Simulation summary

* triclinic In₁₂P₆As₃Bi₂Sb (space group No. 1): PET-OMat-S (machine-learned potential) Voigt–Reuss–Hill shear modulus 22.97 GPa, Young's modulus (Voigt–Reuss–Hill average) 58.96 GPa, highest Γ-point phonon frequency of the simulation cell 289.5 cm-1, E_mix (ref. In₄P₂AsSb and In₄P₂AsBi, both Cm) 0.453 meV atom⁻¹, Poisson's ratio (Voigt–Reuss–Hill average) 0.283, longitudinal sound velocity v_l (polycrystalline) 3.769 km/s
* trigonal Se (space group P3221), neutral Se vacancy, 27-atom cell: r2SCAN+D3(BJ) average outward breathing displacement of the defect's nearest neighbours -0.332 Å, maximum host-atom displacement 0.409 Å